Q: What does DFT-HSE06 give for Be2Zn3SSe4 (R3m) (6 GPa)?
A: The average volume per atom is 19 Å^3/atom.

Q: What does DFT-HSE06 give for Sc4TiO8 (C2/m) (biaxially strained by -1.5% in the (010) plane)?
A: The average volume per atom is 12 Å^3/atom.

Q: What does DFT-PBEsol give for Sr2CoZnO2Se2 (P3m1) (remark: not the ground state)?
A: The formation enthalpy is -1.6 eV/atom.

Q: What does AM05 give for CaIn2Te4 (Cccm)?
A: The calculated minimum direct band gap is 1.169 eV.

Q: What does vdW-DF3-opt1 give for delafossite YCuO2 (R-3m) (-2% biaxial strain in the (11-20) plane)?
A: The calculated minimum direct band gap is 2.662 eV.

Q: What does HISS give for SnGe5 (P-4m2)?
A: The average volume per atom is 24 Å^3/atom.

Task: estimate the DFT-HSE06 result for ZnBi2F8 (C2/m).
Answer: calculated bandgap energy 6.2 eV

Q: What does SevenNet-l3i5 (machine-learned potential) give for Rb2Na2ThO4 (C2/m)?
A: The formation enthalpy is -2.1 eV/atom.

Task: estimate the DFT-HSE06 result for Mg2CoZn2Cu (C2/m).
Answer: DOS near EF (about ±0.4 eV) 0.337 states/eV per atom, isotropic shear modulus μ (Hill approximation) 46.35 GPa, polycrystalline Young's modulus (Hill) 119.1 GPa, ω_max(Γ) of the simulation cell 304.4 cm⁻¹, ΔH_mix relative to Mg2CoZn3 (R-3m) and Mg2CoCu3 (R-3m) -36.14 meV atom⁻¹ and VRH Poisson's ratio 0.285

Task: estimate the DFT-r2SCAN result for LaTi2Zn (P4/mmm) (fixed LaSc2Zn cell).
Answer: ρλ product along [001] 15.51 10⁻¹⁶ Ω m²

Q: What does DFT-PBEsol give for RuPtGa2 (P4/mmm)?
A: The lowest q = 0 optical phonon frequency ν_opt (minus sign if imaginary) is 102.5 cm⁻¹.

Task: estimate the DFT (LDA) result for SrCuGe (P63/mmc).
Answer: DOS near EF (about ±0.2 eV) 0.830 states/eV per atom